Computed values

At the HSE06 level, K2CaSe2 (space group P-3m1) ((10-10) biaxial strain, ε = +0.8%) (remark: doubtful) shows a mh* (harmonic average over directions) of 2.285 mₑ.
According to GGA-PBEsol, GaRuMn2 (space group P4/mmm) (remark: not the ground state) has a DOS near EF (about ±0.2 eV) of 0.920 states/eV per atom, an avg. Fermi velocity vF of 2.929 10⁵ m/s, a spin polarization near EF of 28.78 %, a maximum atom-resolved spin moment of 2.234 μ_B, a magnetocrystalline anisotropy energy (positive for an easy axis) of 0.167 meV atom⁻¹ and a MCA energy density (+ easy axis, − easy plane) of 2.131 MJ/m³.
According to SCAN+rVV10, TiSn3S4Se4 (space group Pm) (remark: doubtful: it includes the strain energy of another functional's geometry) has a heat of formation of -0.63 eV atom⁻¹.
At the PET-MAD-S 1.6 (machine-learned potential) level, BiScNa2Se2S2 (space group P2/m) shows a Voigt–Reuss–Hill shear modulus of 28.37 GPa, an aggregate Young's modulus Y (VRH) of 69.62 GPa, a Voigt-Reuss-Hill Poisson ratio ν_VRH of 0.227, a longitudinal acoustic velocity (polycrystalline average) of 4.186 km/s, a polycrystalline shear wave velocity of 2.488 km/s and a Debye temperature from elastic wave velocities of 285.8 K.